formula; space group; case; functional; remark; result
MgBeCd2Te4; P3m1; at the lattice parameters of MgBeZn2Te4; HLE17; -; directionally averaged hole effective mass (harmonic mean) 0.469 m_e
FeTeCl7; P1; at 2 GPa; rev-vdW-DF2; doubtful; directionally averaged hole effective mass (harmonic mean) 2.970 m_e
Al2ZnSnN4; Pm; at the lattice parameters of Sc2ZnSnN4; mBEEF; -; directionally averaged hole effective mass (harmonic mean) 0.512 m_e
BeAg2GeTe3S; P1; -; rMGGAC; -; "directionally averaged hole effective mass (harmonic mean) 0.329 m_e; median optical excitation energy 4.773 eV"
C28H22O2S4; P21/c; under an applied pressure of 1 GPa; SCC-DFTB+LJ (tight binding); -; directionally averaged hole effective mass (harmonic mean) 3.179 m_e
CaInAlSe4; I-4; (100) plane strained biaxially by +2%; GLLB-SC; -; directionally averaged hole effective mass (harmonic mean) 1.438 m_e
C6H9N5Pd; P-1; under an applied pressure of 8 GPa; r²SCAN+D3(BJ); doubtful; directionally averaged hole effective mass (harmonic mean) 2.064 m_e
C10H8Cl2CuI2N2; P-1; under uniaxial strain of +0.5% in the [100] direction; HSE06+D3(BJ); doubtful; directionally averaged hole effective mass (harmonic mean) 1.724 m_e
InGaAl3P5; R3m; under biaxial strain of +3.6% in the (0001) plane, other dimensions fixed; PBEsol; -; "directionally averaged hole effective mass (harmonic mean) 0.281 m_e; E(ε) − E(0) 31.28 meV atom⁻¹; mean in-plane stress σ∥ (positive = tensile) 6.095 GPa"
GeSc2S4; C2/m; -; r2SCAN; -; directionally averaged hole effective mass (harmonic mean) 0.831 m_e
ordered CdSe0.75Te0.25; Cm; (100) plane strained biaxially by +1.2%; vdW-DF-cx; -; "directionally averaged hole effective mass (harmonic mean) 0.188 m_e; E(ε) − E(0) 1.931 meV atom⁻¹; mean in-plane stress σ∥ (positive = tensile) 0.829 GPa"
C2H2N2S; Pnma; -; r²SCAN+D3(BJ); doubtful; directionally averaged hole effective mass (harmonic mean) 3.524 m_e
C16H12O2Se9; P-1; at the lattice parameters of C16H12O2S9; r²SCAN+D3(BJ); -; directionally averaged hole effective mass (harmonic mean) 1.737 m_e
carbon monoxide; Pnma; under an applied pressure of 1 GPa; LDA; doubtful; directionally averaged hole effective mass (harmonic mean) 4.122 m_e
Sr2YVO6; P21/c; under an applied pressure of 8 GPa; r2SCAN; doubtful; directionally averaged hole effective mass (harmonic mean) 3.886 m_e
Hg6TeS3Se2; -; two-dimensional structure, biaxial in-plane strain ε = +0.8%; LDA; -; directionally averaged hole effective mass (harmonic mean) 0.245 m_e